{"formula": "monoclinic KCdPO4", "sg": "Cc, monoclinic", "xc": "DFT (r2SCAN)", "heat of formation [eV/atom]": -2.19}
{"formula": "orthorhombic KCl3 (potassium trichloride)", "sg": "Pnnm, orthorhombic", "xc": "r²SCAN+rVV10", "heat of formation [eV/atom]": -1.26}
{"formula": "HoNiCuSi2", "sg": "P4/nmm", "xc": "DFT (r2SCAN)", "heat of formation [eV/atom]": -0.76}
{"formula": "hexagonal Tm3Ni2In4", "sg": "P-62m, hexagonal", "xc": "DFT (r2SCAN)", "heat of formation [eV/atom]": -0.47}
{"formula": "ZnSe (zinc selenide)", "xc": "r²SCAN+rVV10", "heat of formation [eV/atom]": -0.83, "measured": "formation enthalpy = -163 kJ/mol"}
{"formula": "tetragonal TlGa4As3S2", "sg": "P-4m2, tetragonal", "xc": "r²SCAN+rVV10", "heat of formation [eV/atom]": -0.52}
{"formula": "trigonal LiAl3Ti2O9", "sg": "P-3, trigonal", "xc": "DFT-PBEsol", "heat of formation [eV/atom]": -2.99}
{"formula": "Ba2Pt", "sg": "Fm-3m", "xc": "DFT-PBE", "heat of formation [eV/atom]": -0.61}
{"formula": "orthorhombic Ba2PdAu", "sg": "Amm2, orthorhombic", "xc": "DFT (r2SCAN)", "heat of formation [eV/atom]": -0.70}
{"formula": "ScCu2", "sg": "I4/mmm", "xc": "DFT (r2SCAN)", "heat of formation [eV/atom]": -0.24}
{"formula": "trigonal CsCu3O2", "sg": "P-3m1, trigonal", "xc": "r²SCAN+rVV10", "heat of formation [eV/atom]": -0.81}
{"formula": "CeTaC2", "sg": "C2/m", "xc": "DFT (r2SCAN)", "heat of formation [eV/atom]": -0.55}
{"formula": "hexagonal BaSi4O9", "sg": "P-6c2, hexagonal", "xc": "DFT (r2SCAN)", "heat of formation [eV/atom]": -3.10}
{"formula": "YCoNi", "sg": "Imma", "xc": "DFT (r2SCAN)", "heat of formation [eV/atom]": -0.21}
{"formula": "cubic La2Pt6H", "sg": "Fm-3m, cubic", "case": "spin-unpolarized", "xc": "DFT (r2SCAN)", "heat of formation [eV/atom]": -0.77}
{"formula": "cubic AcS", "sg": "Fm-3m, cubic", "xc": "DFT (r2SCAN)", "heat of formation [eV/atom]": -2.30}